Formula & Symmetry & Functional & Result \\
\hline
Ag6GeMnS8 & #216 & DFT-r2SCAN & silver phonon band centre 75 cm⁻¹; manganese phonon band centre 229 cm⁻¹; germanium phonon band centre 195 cm⁻¹; sulfur phonon band centre 232 cm⁻¹ \\
B6Ba7GaO18 & #148 & DFT-r2SCAN & barium phonon band centre 93 cm⁻¹; gallium phonon band centre 192 cm⁻¹; boron phonon band centre 852 cm⁻¹; oxygen phonon band centre 430 cm⁻¹ \\
copper chromite & #141 & r2SCAN+U & mean phonon frequency 387 cm⁻¹; Debye temperature from the mean phonon frequency 743 K; largest phonon DOS gap 0 cm⁻¹; energy of zero-point lattice vibrations 72.0 meV/atom; mass-specific isochoric heat capacity at 298 K 0.555 J g⁻¹ K⁻¹ \\
CGaSc3 & #221 & DFT-r2SCAN & scandium phonon band centre 216 cm⁻¹; gallium phonon band centre 123 cm⁻¹; carbon phonon band centre 525 cm⁻¹ \\
As2NiO6 & #162 & r2SCAN+U & nickel phonon band centre 195 cm⁻¹; arsenic phonon band centre 325 cm⁻¹; oxygen phonon band centre 534 cm⁻¹ \\
ditantalum nitride & #162 & DFT-r2SCAN & tantalum phonon band centre 155 cm⁻¹; nitrogen phonon band centre 576 cm⁻¹ \\
double perovskite La2NiO6Pt & - & r2SCAN+U & lanthanum phonon band centre 132 cm⁻¹; nickel phonon band centre 221 cm⁻¹; platinum phonon band centre 192 cm⁻¹; oxygen phonon band centre 404 cm⁻¹ \\
Na3La9O3(BO3)8 & P-62m & DFT-r2SCAN & sodium phonon band centre 166 cm⁻¹; lanthanum phonon band centre 139 cm⁻¹; boron phonon band centre 898 cm⁻¹; oxygen phonon band centre 443 cm⁻¹ \\
nickel cobalt cyclotetraphosphate & #15 & r2SCAN+U & nickel phonon band centre 224 cm⁻¹; cobalt phonon band centre 197 cm⁻¹; phosphorus phonon band centre 644 cm⁻¹; oxygen phonon band centre 537 cm⁻¹ \\
AgAuSe & #4 & r2SCAN+rVV10 & silver phonon band centre 91 cm⁻¹; gold phonon band centre 82 cm⁻¹; selenium phonon band centre 148 cm⁻¹ \\
CuGaHg2S4 & #82 & DFT-r2SCAN & mean phonon frequency 179 cm⁻¹; Debye temperature from the mean phonon frequency 343 K; largest phonon DOS gap 57 cm⁻¹; energy of zero-point lattice vibrations 33.3 meV/atom; mass-specific isochoric heat capacity at 298 K 0.278 J g⁻¹ K⁻¹ \\
Al18Mg3Mo2 & #227 & DFT-r2SCAN & magnesium phonon band centre 177 cm⁻¹; molybdenum phonon band centre 201 cm⁻¹; aluminum phonon band centre 245 cm⁻¹ \\